Calculated properties

monoclinic VWO5 in C2/c, monoclinic by PBEsol => DOS near E_F (about ±0.4 eV) 0.378 states/eV per atom
monoclinic Cs2TlAs(0 1 0) slab in P2_1/m, monoclinic, 7.5 Å thick film by r2SCAN => computed minimum vertical band gap 0.780 eV
Zn2SnSiAs4 in I-42m, (100) surface, 14.2 Å film by PBEsol => ionisation energy 5.04 eV
Ca3Au8Si3 in P-1, neutral Si vacancy (5-fold site), 28-atom cell, from the pure elements by vdW-DF-C09 (remark: doubtful: it includes the strain energy of another functional's geometry) => energy of formation 1.15 eV
rhombohedral Ba2IrNiZn6(10-10) slab in R-3m, rhombohedral, 7.6 Å thick film by HSE06 => DOS near E_F (about ±0.2 eV) 0.359 states/eV per atom
monoclinic ordered Pt2Ge0.2Si0.8 in C2/m, monoclinic, substitutional Cu on the Pt site (next to 1 Ge, 6 Pt and 3 Si), doped with 10% copper by HSE06 => DOS near E_F (about ±0.4 eV) 0.218 states/eV per atom
tetragonal RbMgH2F in P4/mmm, tetragonal, neutral missing Mg atom, periodic cell with 40 atoms by DD-r2SCANH => computed widest DOS gap near the Fermi level E_F 4.040 eV, computed HOMO-LUMO gap 0.000 eV, total spin magnetic moment of the cell 2 μB, largest on-site spin moment 0.275 μB
Ag3In in P63/mmc by PBEsol+D3(BJ) (remark: doubtful: it includes the strain energy of another functional's geometry) => E_form -0.05 eV atom⁻¹
monoclinic Zr10FeSb5 in C2, monoclinic, substitutional Hf on the Zr site (6-fold site), 1 in every 20 substituted by HSE06 (remark: doubtful: the cells may be in different spin or electronic states, so their differences needn't come from the stated change) => spin polarization around the Fermi energy -4.05 %, total spin magnetic moment of the cell 4.911 μB
rhombohedral SrZn3Sb3 in R-3, rhombohedral by HSE06 (remark: doubtful) => DOS near E_F (about ±0.4 eV) 0.329 states/eV per atom
trigonal ScTlGeBr6(11-20) slab in P312, trigonal, 14.0 Å thick film by r2SCAN => computed minimum vertical band gap 3.023 eV
monoclinic ordered Sn0.25Si0.75Se2 in C2, monoclinic by HSE06 => mean Si–neighbor distance (4 nearest neighbors) 2.285 Å
tetragonal ordered SrGa0.5Al3.5 in P-4m2, tetragonal, substitutional Ge on the Ga site, 1 in every 4 substituted by r2SCAN+SOC => DOS near E_F (about ±0.4 eV) 0.238 states/eV per atom
monoclinic ordered ZrSe0.75Te1.25 in Pm, monoclinic by MS0 (remark: doubtful: it includes the strain energy of another functional's geometry) => E_form -1.11 eV atom⁻¹
tetragonal Mg3VRh4 in P4/mmm, tetragonal by PBEsol => lowest optical phonon frequency at Γ (imaginary shown as negative) 85.38 cm⁻¹
tetragonal LuAu4(1 0 1) slab in I4/m, tetragonal, 10.5 Å thick film by HSE06 => DOS near E_F (about ±0.2 eV) 0.282 states/eV per atom